First-principles data

[G₀W₀@r2SCAN, with spin-orbit coupling where it matters, averaged at 300 K, over all directions] 2H-WTe2 (#194): mean electron mass by G0W0 = 0.48 mₑ
[G₀W₀@HSE06, with spin-orbit coupling where it matters, averaged at 300 K, over all directions] orthorhombic PdSe2, start: HSE06, carriers: electrons: mean electron mass by G0W0 = 0.40 mₑ
[G₀W₀@r2SCAN, with spin-orbit coupling where it matters, averaged at 300 K, over all directions] ZnGa2SnAs4 (#82), start: r²SCAN, carriers: electrons: mean electron mass by G0W0 = 0.05 mₑ
[G₀W₀@r2SCAN, with spin-orbit coupling where it matters, averaged at 300 K, over all directions] NaSc2AsS2 (#166), start: r²SCAN, carriers: electrons: mean electron mass by G0W0 = 0.54 mₑ